{"formula": "intermetallic Ba2PtZn3Ga4", "sg": "P-4m2, tetragonal", "case": "neutral Ga monovacancy (VGa) (site 2 of 3), 30-atom cell, from the pure elements", "xc": "r2SCAN+SOC", "remark": "doubtful: it includes the strain energy of another functional's geometry", "formation energy [eV]": 0.91}
{"formula": "(100)-oriented Ag2 Ge1 S3 surface", "sg": "Imm2, orthorhombic", "case": "7.6 Å film", "xc": "HSE06 hybrid DFT", "ionization energy [eV]": 6.36}
{"formula": "(110)-oriented Cl1 Eu1 O3 Ti1 surface", "sg": "C2/m, monoclinic", "case": "10.7 Å film", "xc": "r2SCAN meta-GGA", "calculated band gap [eV]": 0.46}
{"formula": "ordered Hg0.25Zn0.75Te", "sg": "R3m, rhombohedral", "case": "Bi on the Te site (BiTe) (site 4 of 4), 1 in 16", "xc": "r2SCAN+D3(BJ)", "remark": "doubtful: the moment doesn't fit the electron count, so bands are partly filled on this k-mesh", "net spin moment of the cell [μB]": 0.556, "largest spin moment on one atom [μB]": 0.100}
{"formula": "(110)-oriented Heusler NbNi2Ga surface", "sg": "Fm-3m, cubic", "case": "8.4 Å film", "xc": "vdW-DF-cx", "work function [eV]": 4.14}
{"formula": "intermetallic Au6CuIn3", "sg": "R-3, rhombohedral", "case": "Pd on the Au site (PdAu) (next to 5 Au, 1 Cu and 5 In), 1 in 24", "xc": "r2SCAN+SOC", "remark": "doubtful: it includes the strain energy of another functional's geometry", "substitution energy [eV]": -0.49}
{"formula": "(001)-oriented Ge1 K1 Te3 surface", "sg": "P-1, triclinic", "case": "13.0 Å film", "xc": "HSEsol+SOC", "electron affinity [eV]": 3.17}
{"formula": "La2HfZrPt2", "sg": "Ibam", "xc": "HSE06 hybrid DFT", "remark": "doubtful: it includes the strain energy of another functional's geometry", "formation energy [eV/atom]": -0.95}